Relaxed structures from a DFT study of Ge on As's site at the Ga core of the 30° Shockley partial in GaAs (F-43m)

They can include metastable forms and reference structures, such as a clean host or a free molecule. Learned potentials proposed many of the starting structures, and made any amorphous part.

The defect in the dipole's cell (As287Ga288Ge, net moment 1 μB), relaxed in r2SCAN:
576
Lattice="21.4436 -19.6645 0.9696 20.3312 19.6645 -0.8532 0 0 16.0337" pbc="T T T"
As 12.494 9.405 -0.36
Ga 28.723 10.223 -0.285
As 17.197 6.133 -0.183
Ga 26.456 6.939 -0.199
As 19.489 9.394 -0.165
As 26.426 9.389 -0.208
Ga 14.828 10.218 -0.236
Ga 21.804 10.21 -0.158
As 14.853 12.678 -0.214
Ga 24.112 13.479 -0.153
As 21.914 2.85 -0.067
Ga 17.262 3.683 -0.116
Ga 24.217 3.671 -0.09
As 24.151 6.122 -0.148
Ga 19.517 6.942 -0.15
As 21.803 12.664 -0.127
Ga 17.188 13.492 -0.136
As 17.239 15.939 -0.07
As 24.134 15.932 -0.081
Ga 19.563 16.787 -0.03
As 12.971 -0.456 0.142
Ga 15.216 0.415 0.055
Ga 22.027 0.399 0.051
Ga 26.859 -2.862 0.246
Ga 12.988 -2.917 0.287
As 29.291 -6.941 0.405
As 31.641 -3.593 0.404
Ga 10.729 -6.305 0.469
Ga 31.62 -6.076 0.497
As 10.758 -3.896 0.475
As 8.392 -7.008 0.595
Ga 6.097 -2.902 0.717
Ga 34.002 -2.806 0.845
As 6.138 -0.428 0.856
Ga 3.898 0.441 0.959
As 41.186 -0.412 1.086
Ga 38.867 0.42 1.102
As 4.218 2.884 1.199
As 34.126 -0.359 1.269
Ga 6.578 3.685 1.264
As 6.636 6.143 1.368
Ga 34.49 3.761 1.511
As 34.527 6.2 1.541
Ga 8.98 6.928 1.557
Ga 11.328 10.253 1.617
As 11.428 2.808 1.682
As 32.193 2.993 1.688
As 13.69 6.13 1.722
Ga 29.91 6.996 1.678
As 29.893 9.434 1.695
As 9.582 -0.622 1.762
Ga 13.743 3.674 1.798
As 27.623 6.135 1.796
Ga 16.018 6.947 1.805
As 16.001 9.403 1.781
As 22.962 9.389 1.842
Ga 18.328 10.212 1.837
Ga 25.271 10.203 1.805
As 25.262 12.653 1.832
As 18.435 2.857 1.913
As 25.382 2.854 1.918
Ga 20.747 3.671 1.925
Ga 27.677 3.68 1.864
As 20.681 6.122 1.864
Ga 22.993 6.937 1.856
As 18.34 12.665 1.869
Ga 20.656 13.492 1.887
As 30.034 -0.414 1.979
Ga 25.517 0.402 2.023
As 20.703 15.948 1.964
Ga 23.019 16.776 1.951
As 16.281 -0.415 2.115
As 23.219 -0.421 2.055
Ga 11.766 0.395 2.075
Ga 18.579 0.409 2.073
As 18.729 -16.786 2.212
Ga 21.036 -15.955 2.168
As 21.106 -13.499 2.248
As 21.043 -3.685 2.193
Ga 16.41 -2.867 2.217
Ga 23.355 -2.872 2.197
Ga 16.502 -12.665 2.31
Ga 23.425 -12.684 2.259
As 16.503 -10.215 2.334
As 23.449 -10.227 2.289
Ga 18.812 -9.403 2.29
Ga 25.773 -9.416 2.333
As 18.789 -6.951 2.274
As 25.766 -6.959 2.309
Ga 21.101 -6.138 2.258
As 14.117 -3.703 2.306
As 28.049 -3.683 2.291
Ga 30.37 -2.829 2.329
Ga 14.156 -6.157 2.351
Ga 28.091 -6.139 2.381
Ga 9.555 -3.01 2.406
Ga 32.16 0.651 2.392
As 30.449 -10.26 2.485
Ga 11.878 -9.441 2.466
As 11.862 -6.998 2.494
As 32.793 -6.935 2.536
Ga 7.233 -6.202 2.614
Ga 35.136 -6.145 2.748
As 7.25 -3.757 2.666
Ga 7.492 0.413 2.742
As 35.192 -3.687 2.83
Ga 37.553 -2.882 2.916
As 2.824 -0.424 2.966
Ga 0.533 0.419 3.014
As 37.79 -0.429 3.134
Ga 35.506 0.364 3.227
As 7.795 2.827 3.256
As 35.619 2.857 3.459
Ga 10.169 3.586 3.607
As 10.164 6.071 3.594
Ga 33.38 6.996 3.565
As 12.495 9.406 3.649
Ga 31.085 3.848 3.699
As 31.052 6.263 3.686
Ga 12.492 6.931 3.699
Ga 28.738 10.221 3.721
As 14.928 2.854 3.846
As 17.191 6.126 3.826
Ga 26.466 6.948 3.806
As 19.491 9.391 3.843
As 26.433 9.399 3.799
Ga 14.827 10.222 3.773
Ga 21.807 10.212 3.849
As 14.847 12.684 3.798
As 21.921 2.852 3.939
As 28.843 2.86 3.853
Ga 17.255 3.672 3.896
Ga 24.222 3.671 3.917
As 24.161 6.124 3.858
Ga 19.513 6.938 3.86
As 21.815 12.669 3.879
Ga 17.181 13.491 3.873
Ga 24.129 13.488 3.854
As 24.179 15.947 3.923
Ga 28.909 0.38 4.002
As 17.232 15.946 3.959
Ga 19.56 16.777 3.984
As 19.771 -0.417 4.069
As 26.626 -0.424 4.071
Ga 15.059 0.411 4.088
Ga 22.067 0.402 4.052
As 22.18 -16.784 4.165
Ga 17.581 -15.955 4.224
Ga 24.508 -15.954 4.179
As 17.579 -3.688 4.219
As 24.53 -3.693 4.225
Ga 19.88 -2.868 4.188
As 12.734 -0.435 4.198
As 17.639 -13.498 4.299
As 24.583 -13.498 4.266
Ga 19.95 -12.682 4.261
Ga 26.914 -12.687 4.331
As 19.965 -10.225 4.291
Ga 22.281 -9.41 4.289
As 15.328 -6.961 4.34
As 22.265 -6.956 4.272
Ga 17.632 -6.14 4.28
Ga 24.585 -6.147 4.297
Ga 12.94 -2.884 4.299
Ga 26.847 -2.869 4.26
As 13.05 -10.235 4.44
As 26.95 -10.225 4.351
Ga 15.351 -9.409 4.351
As 29.298 -6.936 4.411
As 31.659 -3.585 4.404
Ga 29.284 -9.409 4.461
Ga 10.671 -6.143 4.486
Ga 31.629 -6.069 4.501
As 10.637 -3.663 4.498
As 8.384 -6.995 4.603
Ga 6.167 -2.902 4.718
Ga 34.044 -2.846 4.842
As 6.413 -0.438 4.812
Ga 4.084 0.416 4.929
Ga 32.25 0.652 4.874
As 41.148 -0.422 5.115
Ga 38.857 0.415 5.186
As 4.247 2.873 5.196
As 34.375 -0.43 5.261
Ga 6.595 3.676 5.257
As 6.646 6.137 5.364
Ga 34.517 3.756 5.482
As 34.538 6.197 5.545
As 32.234 2.977 5.647
Ga 8.986 6.929 5.558
Ga 11.328 10.255 5.625
As 11.386 2.786 5.713
As 13.678 6.113 5.734
Ga 29.906 7.003 5.717
As 29.891 9.44 5.718
Ga 13.724 3.651 5.815
Ga 27.674 3.684 5.838
As 27.619 6.139 5.806
Ga 16.01 6.937 5.813
As 15.998 9.395 5.787
As 22.961 9.387 5.849
Ga 18.326 10.208 5.842
Ga 25.269 10.198 5.814
As 25.257 12.647 5.846
As 18.44 2.857 5.918
As 25.38 2.855 5.929
Ga 20.751 3.67 5.931
As 20.684 6.121 5.87
Ga 22.994 6.936 5.86
As 18.343 12.663 5.871
Ga 20.662 13.488 5.891
Ga 23.031 16.78 5.945
As 30.246 -0.353 5.97
Ga 18.596 0.409 6.044
As 20.716 15.944 5.965
As 16.305 -0.42 6.062
As 23.202 -0.422 6.087
Ga 25.494 0.402 6.065
As 18.715 -16.786 6.214
Ga 21.031 -15.956 6.18
As 21.042 -3.686 6.208
Ga 16.411 -2.872 6.211
Ga 23.353 -2.873 6.21
As 21.101 -13.5 6.258
Ga 16.507 -12.66 6.318
Ga 23.421 -12.677 6.269
As 16.504 -10.212 6.348
As 23.45 -10.221 6.297
Ga 18.813 -9.402 6.302
Ga 25.776 -9.408 6.343
As 18.788 -6.95 6.288
As 25.775 -6.949 6.316
Ga 14.161 -6.159 6.345
Ga 21.1 -6.138 6.271
As 14.119 -3.707 6.284
As 28.076 -3.662 6.294
Ga 30.401 -2.789 6.325
Ga 11.627 0.385 6.271
Ga 11.877 -9.442 6.443
As 11.865 -7.001 6.437
Ga 28.104 -6.125 6.386
As 30.451 -10.26 6.49
As 32.791 -6.933 6.546
Ga 7.227 -6.214 6.632
Ga 9.523 -3.009 6.623
As 7.224 -3.774 6.712
Ga 35.133 -6.15 6.77
As 35.179 -3.69 6.866
Ga 37.532 -2.88 6.946
As 2.87 -0.417 6.906
Ga 7.35 0.433 6.941
Ga 0.579 0.42 6.979
As 37.713 -0.42 7.187
As 9.517 -0.615 7.252
Ga 35.425 0.448 7.306
As 7.758 2.853 7.284
As 35.607 2.904 7.476
Ga 10.147 3.603 7.629
As 10.155 6.082 7.605
Ga 33.377 6.996 7.568
Ga 31.092 3.725 7.682
As 31.076 6.179 7.687
Ga 12.488 6.933 7.708
As 12.495 9.406 7.656
Ga 28.723 10.224 7.732
As 17.196 6.133 7.833
Ga 26.457 6.938 7.816
As 19.49 9.391 7.849
As 26.426 9.389 7.809
Ga 14.831 10.214 7.781
As 14.857 12.674 7.805
Ga 29.022 0.447 7.941
As 14.949 2.853 7.852
As 21.915 2.851 7.95
As 28.82 2.887 7.854
Ga 17.262 3.683 7.9
Ga 24.218 3.671 7.925
As 24.152 6.123 7.869
Ga 19.517 6.94 7.865
Ga 21.805 10.209 7.858
As 21.805 12.662 7.89
Ga 17.19 13.486 7.878
Ga 24.114 13.478 7.863
As 24.136 15.932 7.936
As 17.253 15.94 7.96
Ga 19.583 16.778 7.99
As 19.727 -0.415 8.086
As 26.719 -0.411 8.056
Ga 15.216 0.415 8.071
Ga 22.028 0.399 8.07
As 22.193 -16.784 8.165
Ga 17.589 -15.956 8.242
Ga 24.52 -15.956 8.177
As 17.562 -3.683 8.229
As 24.545 -3.684 8.231
Ga 19.867 -2.866 8.197
As 12.971 -0.456 8.158
As 17.641 -13.497 8.307
As 24.587 -13.5 8.266
Ga 19.952 -12.68 8.273
Ga 26.921 -12.697 8.332
As 19.97 -10.224 8.3
Ga 22.286 -9.408 8.299
As 22.273 -6.952 8.28
Ga 17.62 -6.137 8.29
Ga 24.593 -6.14 8.304
Ga 12.987 -2.917 8.304
Ga 26.866 -2.862 8.261
As 13.03 -10.219 8.447
As 26.951 -10.232 8.357
Ga 15.339 -9.406 8.36
As 15.312 -6.955 8.352
As 29.295 -6.939 8.42
As 31.643 -3.588 8.417
Ga 29.284 -9.414 8.468
Ga 10.729 -6.304 8.486
Ga 31.624 -6.073 8.514
As 10.757 -3.895 8.492
As 8.392 -7.007 8.612
Ga 6.098 -2.902 8.733
Ga 34.006 -2.83 8.869
As 6.141 -0.428 8.87
Ga 3.903 0.442 8.975
As 41.229 -0.422 9.104
Ga 38.938 0.41 9.158
As 4.22 2.885 9.216
As 34.209 -0.384 9.285
Ga 6.58 3.685 9.28
As 6.636 6.143 9.384
Ga 34.516 3.753 9.524
As 34.534 6.194 9.553
Ga 8.981 6.927 9.573
Ga 11.328 10.25 9.634
As 11.427 2.808 9.698
As 32.209 3.006 9.714
As 13.689 6.129 9.738
Ga 29.909 6.996 9.693
As 29.892 9.435 9.713
As 9.582 -0.622 9.778
Ga 13.743 3.674 9.814
As 27.622 6.138 9.813
Ga 16.017 6.945 9.822
As 16.001 9.4 9.799
Ga 18.328 10.209 9.85
Ga 25.27 10.203 9.821
As 18.434 2.857 9.929
As 25.382 2.856 9.934
Ga 20.746 3.672 9.94
Ga 27.675 3.684 9.873
As 20.68 6.123 9.88
Ga 22.991 6.938 9.872
As 22.961 9.39 9.859
As 18.342 12.661 9.882
As 25.261 12.654 9.85
Ga 20.658 13.489 9.905
As 30.07 -0.411 10.028
Ga 25.523 0.404 10.038
As 20.706 15.944 9.989
Ga 23.021 16.774 9.969
As 16.279 -0.414 10.132
As 23.223 -0.42 10.072
Ga 11.765 0.395 10.091
Ga 18.577 0.409 10.089
As 18.735 -16.789 10.219
Ga 21.046 -15.959 10.188
As 21.045 -3.684 10.209
Ga 16.409 -2.867 10.234
Ga 23.358 -2.871 10.213
As 21.108 -13.502 10.266
Ga 16.506 -12.663 10.326
Ga 23.427 -12.684 10.276
As 23.45 -10.227 10.306
Ga 18.813 -9.402 10.306
Ga 25.775 -9.415 10.35
As 18.79 -6.95 10.29
As 25.768 -6.957 10.325
Ga 21.102 -6.137 10.275
As 14.117 -3.702 10.323
As 28.058 -3.679 10.308
Ga 32.223 0.649 10.32
As 16.504 -10.214 10.35
Ga 14.156 -6.156 10.368
Ga 28.095 -6.139 10.397
Ga 9.555 -3.01 10.423
Ga 30.386 -2.841 10.357
As 30.449 -10.261 10.501
Ga 11.877 -9.439 10.483
As 11.862 -6.997 10.512
As 32.794 -6.939 10.553
Ga 7.232 -6.2 10.631
As 7.249 -3.756 10.684
Ga 35.139 -6.157 10.77
Ga 7.491 0.413 10.76
As 35.197 -3.701 10.851
Ga 37.559 -2.892 10.949
As 2.837 -0.426 10.982
Ga 0.553 0.418 11.046
As 37.823 -0.441 11.145
Ga 35.554 0.372 11.239
As 7.794 2.826 11.274
As 35.637 2.858 11.476
Ga 10.168 3.585 11.624
As 10.163 6.069 11.611
Ga 33.385 6.992 11.577
Ga 31.073 3.852 11.716
As 31.055 6.264 11.702
Ga 12.492 6.929 11.716
As 12.493 9.402 11.666
Ga 28.736 10.224 11.737
As 17.19 6.126 11.843
Ga 26.463 6.95 11.822
As 26.431 9.4 11.816
Ga 14.825 10.218 11.791
As 14.846 12.678 11.819
As 14.928 2.854 11.863
As 28.834 2.87 11.872
Ga 17.254 3.673 11.913
Ga 24.219 3.673 11.932
As 24.159 6.126 11.874
Ga 19.512 6.939 11.876
As 19.49 9.393 11.859
Ga 21.806 10.213 11.867
As 21.814 12.669 11.898
Ga 17.182 13.485 11.886
Ga 24.127 13.489 11.872
As 24.177 15.947 11.943
Ga 28.908 0.398 12.029
As 21.918 2.853 11.955
As 17.226 15.927 11.988
Ga 19.547 16.782 12.004
As 19.768 -0.417 12.084
As 26.631 -0.424 12.087
Ga 15.058 0.411 12.105
Ga 22.062 0.403 12.065
As 22.186 -16.783 12.186
Ga 17.601 -15.956 12.249
Ga 24.511 -15.954 12.197
As 17.578 -3.688 12.235
As 24.533 -3.691 12.241
Ga 19.88 -2.868 12.204
As 12.733 -0.435 12.215
As 17.643 -13.498 12.312
As 24.584 -13.498 12.284
Ga 19.954 -12.68 12.28
Ga 26.914 -12.688 12.348
As 19.967 -10.223 12.308
Ga 22.283 -9.409 12.306
As 22.267 -6.954 12.288
Ga 17.632 -6.14 12.296
Ga 24.587 -6.145 12.314
Ga 12.94 -2.884 12.316
Ga 26.852 -2.871 12.277
As 26.949 -10.226 12.368
Ga 15.351 -9.409 12.367
As 15.328 -6.961 12.357
As 29.294 -6.94 12.428
As 31.655 -3.603 12.428
As 13.051 -10.238 12.454
Ga 29.282 -9.414 12.478
Ga 10.67 -6.142 12.503
Ga 31.627 -6.086 12.522
As 10.637 -3.662 12.515
As 8.383 -6.993 12.62
Ga 6.165 -2.902 12.736
As 6.413 -0.439 12.831
Ga 34.033 -2.867 12.856
Ga 4.084 0.414 12.951
Ga 32.226 0.654 12.971
As 41.147 -0.417 13.125
As 34.366 -0.435 13.239
Ga 38.846 0.405 13.243
As 4.246 2.871 13.216
Ga 6.592 3.673 13.275
As 6.644 6.135 13.381
Ga 34.528 3.753 13.499
As 34.538 6.194 13.559
Ga 8.983 6.924 13.575
Ga 11.323 10.245 13.643
As 11.385 2.785 13.73
As 32.23 2.986 13.664
Ga 29.903 7.006 13.733
As 29.89 9.442 13.732
Ga 13.723 3.65 13.833
As 13.677 6.113 13.752
As 27.616 6.143 13.822
Ga 16.009 6.937 13.831
As 15.997 9.395 13.806
Ga 25.268 10.199 13.832
As 18.439 2.857 13.935
As 25.373 2.855 13.944
Ga 20.75 3.671 13.948
Ga 27.664 3.69 13.861
As 20.682 6.123 13.887
Ga 22.993 6.936 13.878
As 22.959 9.388 13.867
Ga 18.325 10.21 13.86
As 25.256 12.647 13.864
As 18.34 12.663 13.89
Ga 20.657 13.492 13.909
As 30.223 -0.366 13.998
As 20.708 15.948 13.984
Ga 23.024 16.782 13.963
As 16.304 -0.42 14.078
As 23.194 -0.424 14.097
Ga 18.595 0.409 14.061
Ga 25.482 0.403 14.076
As 18.73 -16.784 14.23
Ga 21.033 -15.947 14.2
As 21.041 -3.686 14.224
Ga 16.411 -2.872 14.227
Ga 23.352 -2.874 14.225
As 21.106 -13.493 14.277
Ga 16.51 -12.663 14.335
Ga 23.423 -12.673 14.287
As 23.451 -10.218 14.314
Ga 18.813 -9.403 14.318
As 18.788 -6.95 14.304
As 25.775 -6.949 14.334
Ga 21.1 -6.139 14.287
As 14.119 -3.708 14.301
As 28.073 -3.664 14.314
Ga 11.626 0.385 14.289
As 16.504 -10.214 14.363
Ga 25.777 -9.408 14.361
Ga 14.161 -6.16 14.362
Ga 28.103 -6.127 14.405
Ga 30.403 -2.809 14.353
As 30.446 -10.266 14.508
Ga 11.877 -9.443 14.458
As 11.865 -7.002 14.453
As 32.782 -6.948 14.565
Ga 7.226 -6.214 14.649
Ga 9.522 -3.009 14.64
As 7.224 -3.774 14.729
Ga 35.117 -6.152 14.785
As 35.17 -3.701 14.881
As 2.862 -0.416 14.926
Ga 37.508 -2.839 14.951
Ga 0.564 0.413 14.999
Ga 7.349 0.432 14.961
Ge 37.664 -0.426 15.177
As 9.516 -0.615 15.27
As 7.757 2.852 15.302
Ga 35.404 0.454 15.368
As 35.592 2.914 15.508
Ga 10.146 3.603 15.647
As 10.154 6.081 15.622
Ga 33.376 6.994 15.585
Ga 31.079 3.729 15.713
As 31.072 6.181 15.698
Ga 12.488 6.933 15.726
As 14.949 2.853 15.87
As 28.809 2.886 15.869
Ga 28.988 0.444 15.965
As 19.725 -0.416 16.102
As 26.694 -0.413 16.063
As 22.188 -16.786 16.184
Ga 24.514 -15.958 16.196
As 17.561 -3.684 16.246
As 24.54 -3.686 16.247
Ga 19.866 -2.867 16.214
Ga 17.587 -15.961 16.256
As 17.639 -13.5 16.326
As 24.586 -13.501 16.283
Ga 19.949 -12.679 16.29
Ga 26.919 -12.698 16.35
As 19.969 -10.223 16.317
Ga 22.285 -9.408 16.316
As 22.271 -6.953 16.297
Ga 17.619 -6.138 16.307
Ga 24.591 -6.141 16.321
As 26.95 -10.233 16.375
Ga 15.339 -9.409 16.376
As 15.312 -6.957 16.368
As 13.03 -10.22 16.462
Ga 29.282 -9.416 16.485
